{"compound": "Bi7Cu4S12", "space_group": "C2/m", "method": "r2SCAN meta-GGA", "formation energy [eV/atom]": -0.33}
{"compound": "TlMgTiBr6", "space_group": "Cc", "method": "r²SCAN+U+rVV10", "formation energy [eV/atom]": -1.39}
{"compound": "BaMgIn", "space_group": "P4/nmm", "method": "r2SCAN meta-GGA", "formation energy [eV/atom]": -0.44}
{"compound": "CaSnI", "space_group": "R-3m", "method": "r²SCAN+rVV10", "formation energy [eV/atom]": -1.17}
{"compound": "Mg4NiPd2", "space_group": "R-3m", "method": "r2SCAN meta-GGA", "formation energy [eV/atom]": -0.40}
{"compound": "ordered RhSb0.25As0.75", "space_group": "Pm", "method": "r2SCAN meta-GGA", "formation energy [eV/atom]": -0.50}
{"compound": "Ag4Cl3F", "space_group": "Pmmn", "method": "r2SCAN meta-GGA", "formation energy [eV/atom]": -0.73}
{"compound": "Cu2CoTi3(PO4)6", "space_group": "P1", "method": "r²SCAN+U", "formation energy [eV/atom]": -2.44}
{"compound": "Mg6RhPd2", "space_group": "P-3m1", "method": "r2SCAN meta-GGA", "formation energy [eV/atom]": -0.44}
{"compound": "Au3Sn2Bi3", "space_group": "Cmcm", "method": "r²SCAN+rVV10", "formation energy [eV/atom]": 0.02}
{"compound": "TlPuSe4", "space_group": "P4/nbm", "method": "r²SCAN+rVV10", "formation energy [eV/atom]": -0.95}
{"compound": "Ca2NiGa", "space_group": "R3m", "method": "r²SCAN+rVV10", "formation energy [eV/atom]": -0.31}
{"compound": "Mg4HfIn5", "space_group": "P4/mmm", "method": "r2SCAN meta-GGA", "formation energy [eV/atom]": -0.14}
{"compound": "C16H12BrNO3", "space_group": "P2_1", "method": "r²SCAN+rVV10", "formation energy [eV/atom]": -0.16}
{"compound": "Ca2GaRuO6", "space_group": "P2_1/c", "method": "r2SCAN meta-GGA", "formation energy [eV/atom]": -2.31}
{"compound": "Li2Sr3Mg2Bi4", "space_group": "P-3m1", "method": "r²SCAN+rVV10", "formation energy [eV/atom]": -0.89}
{"compound": "Pd4Au3Al2", "space_group": "C2/m", "method": "r2SCAN meta-GGA", "formation energy [eV/atom]": -0.48}
{"compound": "RbCuAsSe3", "space_group": "P2_1/m", "method": "r²SCAN+rVV10", "formation energy [eV/atom]": -0.48}
{"compound": "TlTaSBr4", "space_group": "C2", "method": "r²SCAN+rVV10", "formation energy [eV/atom]": -1.02}
{"compound": "Li4Cu3FeO8", "space_group": "R-3m", "method": "r²SCAN+U", "formation energy [eV/atom]": -1.48}
{"compound": "ZrTi6Sb6", "space_group": "P6/mmm", "method": "r2SCAN meta-GGA", "formation energy [eV/atom]": -0.63}
{"compound": "Sc6Zn2Al", "space_group": "Immm", "method": "r2SCAN meta-GGA", "formation energy [eV/atom]": -0.26}
{"compound": "KCrO3(IO3)", "space_group": "P2_1/c", "method": "r²SCAN+rVV10", "formation energy [eV/atom]": -1.37}
{"compound": "PtZnSi", "space_group": "Pnma", "method": "r2SCAN meta-GGA", "formation energy [eV/atom]": -0.49}
{"compound": "Y4Pd3Ag", "space_group": "Pmm2", "method": "r2SCAN meta-GGA", "formation energy [eV/atom]": -0.77}
{"compound": "α-NaTiO(PO4)", "method": "r2SCAN meta-GGA", "formation energy [eV/atom]": -2.81}
{"compound": "Hf6MnSi2", "space_group": "P-62m", "method": "r2SCAN meta-GGA", "formation energy [eV/atom]": -0.45}
{"compound": "NbNiIn", "space_group": "F-43m", "method": "r2SCAN meta-GGA", "formation energy [eV/atom]": -0.18}
{"compound": "RbCeTiS4", "space_group": "P2_1/m", "method": "r²SCAN+rVV10", "formation energy [eV/atom]": -1.87}
{"compound": "NbMn2Pt", "space_group": "P4/mmm", "method": "r2SCAN meta-GGA", "formation energy [eV/atom]": -0.40}
{"compound": "BaIrAs2", "space_group": "Cmcm", "method": "r2SCAN meta-GGA", "formation energy [eV/atom]": -0.84}
{"compound": "RbBe2NpCl8", "space_group": "R-3", "method": "r²SCAN+rVV10", "formation energy [eV/atom]": -2.05}